{"compound": "(111)-oriented TiN with one NH on every N site of the next growth layer", "system": "W atom (in F5W; bonded to 5 F, and to N of the surface) of the adsorbed product of the step N-H* + WF6 → N-WF5* + HF, θ = 1.08 nm⁻²", "method": "r2SCAN ΔSCF on r2SCAN+rVV10 geometries", "remark": "not checked against measurements; an idealized termination; the product may have lower forms; less sure for a transition metal in a compound", "W 4f7/2 BE shift from W with 6 bonded F neighbors in WF6 vapor (WF of the adsorbate-free surface added) [eV]": -8.95, "W 4f7/2 binding-energy shift excluding final-state relaxation, with the pre-adsorption surface work function added (reference: W bonded to 6 F in gas-phase WF6) [eV]": -4.27, "final-state (FS) term of the W 4f7/2 CLS (ref. W bound to 6 F in WF6 gas, adsorbate-free surface WF added) [eV]": -4.68}
{"compound": "bare Co(0001)", "system": "W atom (in Cl3OW; bonded to O and 3 Cl, and to 3 Co of the surface) of reacted WOCl4 (split into Cl3OW (on Co) and Cl (on Co)), coverage 1.19 per nm²", "method": "r2SCAN ΔSCF on r2SCAN+rVV10 geometries", "remark": "not checked against measurements; other products may be lower; less sure for a transition metal in a compound", "ΔBE(W 4f7/2) vs. W bonded to O and 4 Cl in WOCl4(g) (adsorbate-free surface work function added) [eV]": -5.32, "initial-state part of the W 4f7/2 shift (relative to W bonded to O and 4 Cl in gaseous WOCl4, after adding the adsorbate-free surface's work function) [eV]": -2.01, "final-state (screening) part of the W 4f7/2 shift (relative to W bonded to O and 4 Cl in gaseous WOCl4, after adding the adsorbate-free surface's work function) [eV]": -3.31}
{"compound": "bare Ge(100), with buckled dimers (p(2×2))", "system": "W atom (in F4W; bonded to 4 F, and to 3 Ge of the surface) of the adsorbed product of the step WF5* → WF4* + F* (earlier: WF6 dissociates at its bond to F), coverage 0.78 per nm²", "method": "HSE06 ΔSCF on r2SCAN+rVV10 geometries", "remark": "not checked against measurements; the product may have lower forms; less sure, as electrons probably drifted into a level that the hole pulls down; less sure for a transition metal in a compound", "W 4f7/2 XPS peak shift in binding energy, referenced to W with 6 bonded F neighbours in WF6 vapour [eV]": -7.41}